We ran HSE06 hybrid DFT on LaY3Fe4C4 [I4mm] and found that its calculated band gap is 0.00 eV.

We ran r2SCAN meta-GGA on manganese platinum oxide (MnPtO4) [I41md, No. 109] and found that its calculated band gap is 0.18 eV.

When potassium cobalt selenide (KCoSe2) [R-3m, No. 166] is calculated with DD-RSH-CAM, the calculated band gap is 2.01 eV.

We ran r²SCAN+rVV10 on ZnAt2 [P-3m1, No. 164] and found that its calculated band gap is 1.68 eV.

We ran HSE06 hybrid DFT on Nb4B2SnTe [P-6m2, No. 187] (+1.2% strain applied along the [11-20] axis) and found that its calculated band gap is 0.00 eV.

We ran HSE06 hybrid DFT on cadmium tungsten nitride (Cd3WN4) [I-42m, No. 121] and found that its calculated band gap is 2.03 eV.

We ran HSE06 hybrid DFT on lead cadmium tin telluride (Pb2CdSnTe4) [R3m, No. 160] and found that its calculated band gap is 0.43 eV.

When calcium lead sulfide (CaPb4S5) [Immm, No. 71] is calculated with HISS, the calculated band gap is 1.48 eV.